DFT results

[r2SCAN+rVV10] otherwise H-covered Si(001)-(2×1) with SB steps (nonrebonded), reaction SiCl4(g) → SiCl3* + Cl* (dissociative adsorption) at two neighbouring atoms of a step's edge (bare Si and bare Si), A = 4.73 nm² per surface cell: ZPE shift of the forward reaction barrier, from the adsorbed state = -0.02 eV, ZPE(TS) − ZPE(separated reactants) = -0.01 eV, ZPE(adsorbed state before reaction) − ZPE(separated reactants) = 0.01 eV, zero-point vibrational energy (ZPVE) correction to the reaction energy of the product relative to the separated reactants = 0.03 eV
[r2SCAN+rVV10] unpassivated clean GaN(11-20) surface, reaction Sc (adatom) + Ga (top layer) → Sc (top layer) + Ga (adatom) (an adatom's exchange into the top layer), A = 1.14 nm² per surface cell: zero-point correction to the activation barrier (from an intermediate) = -0.01 eV, ZPE(final state) − ZPE(initial state) = 0.02 eV